DFT results

We ran r²SCAN ΔSCF on r²SCAN+rVV10 geometries on a C atom (in C5H14NOSn; bonded to H, 2 C and Sn) of the adsorbed product of the step O-Sn(iPr)(NMe2)2* + H2O → O-Sn(iPr)(NMe2)(OH)* + HNMe2 (earlier: Sn(iPr)(NMe2)3 binds at O-H and loses NMe2 as HNMe2) on (0001) face of wurtzite-structure ZnO after hydroxylation, carrying 5.6 OH bridges per nm² (coverage = 0.92/nm2) (remark: its lab check passed, but had no case like this; the slab has an unscreened polarization field; the slab's own field lowers the top's lines by roughly 0.2 eV against the substrate's; the product may have lower forms) and found that its core-level C 1s binding energy (from the vacuum level of the adsorbate-free surface, calibrated to one measured line) is 287.70 eV.

When an O atom (bonded to 2 In and 2 Ga; to 2 In and 1 Ga without the defect; 2.99 Å from the defect) at an O vacancy holding one H (charge -1; as H on metal; the missing O was bonded to 2 In and 2 Zn; nearest metals In at 1.7 Å, Zn at 1.9 Å, In at 2.1 Å, Zn at 2.4 Å and Ga at 3.4 Å) in a-InGaZnO4 obtained at a quenching rate of 3 K ps⁻¹ is calculated with DFT (r2SCAN) (remark: such values missed their lab check; a learned potential made the glass; it may ionize in a larger cell; metals trap two of the electrons, and in HSE06 such forms are almost never as stable as charge +1), the quadrupole coupling C_Q of ¹⁷O is -3.57 MHz and the field-gradient asymmetry η is 0.43.

When a random O atom in amorphous mixed oxide of indium, gallium and zinc in the atomic proportions 1:1:2 (pristine) is calculated with r²SCAN with half a core hole (remark: such values missed their lab check; a learned potential made the glass), the centroid of the O K-edge absorption (over 528 to 548 eV, with 1 eV broadening, calibrated to ZnO's measured peak, mean over the 3 sites where it's bonded to 3 In and 1 Zn) is 538.60 eV, the centroid of the O K-edge absorption (over 528 to 548 eV, with 1 eV broadening, calibrated to ZnO's measured peak, mean over the 7 sites where it's bonded to 1 In, 1 Ga and 1 Zn) is 538.86 eV, the centroid of the O K-edge absorption (over 528 to 548 eV, with 1 eV broadening, calibrated to ZnO's measured peak, mean over the 6 sites where it's bonded to 1 In, 1 Ga and 2 Zn) is 538.88 eV, the centroid of the O K-edge absorption (over 528 to 548 eV, with 1 eV broadening, calibrated to ZnO's measured peak, mean over the 3 sites where it's bonded to 1 In and 2 Zn) is 538.54 eV, the centroid of the O K-edge absorption (over 528 to 548 eV, with 1 eV broadening, calibrated to ZnO's measured peak, mean over the 9 sites where it's bonded to 1 In and 3 Zn) is 538.85 eV and the centroid of the O K-edge absorption (over 528 to 548 eV, with 1 eV broadening, calibrated to ZnO's measured peak, mean over the 3 sites where it's bonded to 4 Zn) is 538.73 eV.

We ran r²SCAN molecular dynamics on the recoil ejection of Si from the surface of bare C54-TiSi2(001) (kick along the outward normal to the Si atom, which has 4 Si-Ti and 3 Si-Si bonds to the surface and is outermost, 1.57 nm² cell at 0 K, one trajectory after a recoil of 5.949 eV) and found that its rise of the Si (at 8.43 fs) is 0.53 Å, its rise of the Si (at 17.45 fs) is 1.07 Å, its rise of the Si (at 25.5 fs) is 1.51 Å, its rise of the Si (at 36.18 fs) is 2.04 Å, its rise of the Si (at 48.9 fs) is 2.57 Å and its rise of the Si (at 64.62 fs) is 3.08 Å.

When the Mo_Al defect in wurtzite aluminum nitride (N↑ − N↓ equivalent to 1 μB at q = +2 and 2 μB at q = +1) is calculated with DFT (r2SCAN) (remark: such energies were too low in their lab check), the vertical emission energy if radiative (electron capture at charge +2) is 3.01 eV, the vertical photoionization energy (electron release from charge +1) is 4.44 eV, the vertical emission energy if radiative (hole capture at charge +1) is 0.47 eV and the vertical photoionization energy (hole release from charge +2) is 1.90 eV.

We ran DFT (PBEsol) on ordered Ag-for-Ru substitution (1 per 16 Ru sites) in Ru (ruthenium metal) in P63/mmc (charge-neutral Ru15Ag cell with P-6m2 symmetry, under [0001] uniaxial tensile stress, remaining stresses zero) and found that its true tensile stress (at 15% tensile strain) is 34.7 GPa, its true tensile stress (at 17.5% tensile strain) is 34.3 GPa and its true tensile stress (at 20% tensile strain) is 33.3 GPa.

When interstitially incorporated Sb in amorphous Ta4N (relaxation started from the biggest holes in the network, averaged over sites) is calculated with DFT (r2SCAN) (remark: a learned potential made the glass), the Bader charge of Sb (at rest) is -1.08 e, the Bader volume of Sb (at rest) is 22.2 Å³, the magnetic moment of Sb (at rest) is 0 μB and the distance from Sb to its nearest atom (at rest) is 2.68 Å.

We ran r²SCAN ΔSCF on r²SCAN+rVV10 geometries on a surface O atom (bonded to 2 Al; accepting an H bond from N; 1.0 Å below the adsorbate-free surface's top heavy atom) beside reacted Ta(NtBu)(NEt2)3 (turned into C16H41N4Ta (with H2 from the slab, on O)) on amorphous Al2O3 with 7.2 OH groups/nm² (coverage = 0.45/nm2) (remark: its lab check passed, but had no case like this; one small patch, and a learned potential made the glass; the surface is metastable, as it has a lower form; other products may be lower) and found that its core-level O 1s binding energy (from the vacuum level of the adsorbate-free surface, calibrated to one measured line) is 534.45 eV, its core-level O 1s binding-energy shift (relative to the substrate's own line) is -1.58 eV, its initial-state part of the O 1s shift (relative to the substrate's own line) is -1.46 eV and its final-state (screening) part of the O 1s shift (relative to the substrate's own line) is -0.12 eV.

We ran rev-vdW-DF2 on the reaction COOH* → COH* + O* on Ir(100) and found that its O-C distance in the transition state (breaking bond) is 1.90 Å, its magnitude of the transition state's imaginary frequency (rigid slab) is 451 cm-1, its net Bader charge on the adsorbate in the transition state is -0.71 e and its zero-point correction to the forward barrier is -0.08 eV.

When Co(CH2CHCH2)(CO)3* → Co(CH2CHCH2)(CO)2* + CO* on I-precovered (5.1 nm⁻²) Co/Si-terminated CoSi(100) (cell cross-section 1.56 nm^2) is calculated with r²SCAN+rVV10//rev-vdW-DF2 (remark: the same calculation in rev-vdW-DF2 missed its lab check on clean surfaces' barriers; the slab's lower magnetic state isn't used; it binds differently on the clean surface; the clean surface's value is doubtful), the energy of the transition state less that on the clean surface, both relative to the gas is 3.25 eV.

When the reaction H(g) + Cl* → HCl(g) (abstraction by a radical) at a surface Si atom on otherwise H-covered 3C-SiC(001)-2×1 (neighbouring Si site occupied by H, cell area 1.52 nm²) is calculated with r²SCAN+rVV10 (remark: not checked against measurements), the adsorption energy before reaction (negative if bound) is -0.07 eV, the reaction energy (from the separated reactants to the separated products) is -0.11 eV, the reaction energy (from the separated reactants to the adsorbed products, before desorption) is -0.22 eV and the desorption energy of the gaseous product is 0.11 eV.

We ran r²SCAN molecular dynamics on the recoil ejection of Mo from the surface of surface obtained by adding 3.6 S atoms per nm² to bare Mo(110) (outward normal kick of 8.081 eV, Mo site with 10 Mo-Mo and 1 Mo-S bonds to the surface, 1.68 Å down from the uppermost atom, 0.84 nm² surface cell at 0 K, one trajectory) and found that its magnetic moment within the Mo's atomic spheres (at 14.41 fs) is 0.00 μB, its magnetic moment within the Mo's atomic spheres (at 26.91 fs) is 1.92 μB, its magnetic moment within the Mo's atomic spheres (at 43.68 fs) is 2.98 μB, its magnetic moment within the Mo's atomic spheres (at 62.7 fs) is 3.76 μB, its magnetic moment within the Mo's atomic spheres (at 80.9 fs) is 4.11 μB and its magnetic moment within the Mo's atomic spheres (at 106.01 fs) is 4.34 μB.

We ran r²SCAN with HSE06 band edges on the Ce_Al defect in monoclinic Al7BN8 in Cm (ordered compound, not a random alloy, Wyckoff site 4b, 4 × N at d_avg = 1.90 Å) (remark: less sure for a partly filled d or f shell; the host's gap may be too narrow; not checked against measurements) and found that its transition level above valence band (+2/+1) is 0.58 eV, its transition level below conduction band (+2/+1) is 4.50 eV, its transition level above valence band (+1/0) is 3.05 eV, its transition level below conduction band (+1/0) is 2.03 eV, its transition level above valence band (0/-1) is 4.48 eV and its transition level below conduction band (0/-1) is 0.61 eV.

When rutile-type TiO2 with 1 Sc and 1 V substituted on the Ti sublattice per 16-formula-unit cell (lowest-energy configuration found, relaxed at zero stress, space group Cm, ideal rutile axes a ≤ b, single domain, clamped, 0 K) is calculated with r²SCAN+rVV10 with PBEsol's Born charges and ε∞ (remark: this method missed its lab check; the cell is polar, so this may be a frozen ferroelectric's response; undoped rutile TiO2 comes out much too soft), the permittivity between fields of ±1 MV/cm (along c) is 208, the polarization induced by 1 MV/cm (along c, in the stiffer sense) is 16.99 μC/cm², the energy density stored at 1 MV/cm (along c, in the stiffer sense) is 7.72 J/cm³, the polarization induced by 1 MV/cm (along c, in the softer sense) is 19.62 μC/cm² and the energy density stored at 1 MV/cm (along c, in the softer sense) is 9.03 J/cm³.

We ran LAK on r²SCAN geometries on an O atom (bonded to 1 In, 1 Ga and 1 Zn; 3.74 Å from the defect) at an O vacancy with one H 3.2 Å away (charge -1; as H on metal; the missing O was bonded to 2 In, 1 Ga and 1 Zn; the metals nearest to the vacant site are Ga at 1.5 Å, In at 1.9 Å, In at 2.1 Å, Ga at 3.7 Å and In at 3.8 Å) in amorphous In-Ga-Zn oxide (In:Ga:Zn = 4:1:1) (remark: such values missed their lab check; a learned potential made the glass; it may ionize in a larger cell; metals trap two of the electrons, and in HSE06 such forms are almost never as stable as charge +1; includes a lasting rearrangement of the glass) and found that its quadrupole coupling C_Q of ¹⁷O is 3.16 MHz.

We ran RPBE//rev-vdW-DF2 on the reaction RuCp2* → Ru(Cp)* + (Cp)* on Al-terminated RuAl(100) precovered with 14.9 Al per nm² (cell cross-section 1.61 nm^2) (remark: the layer is metastable; DFT didn't follow the whole path; the reactant is unbound in this method, so this means little) and found that its activation barrier from the adsorbed reactant is 0.08 eV.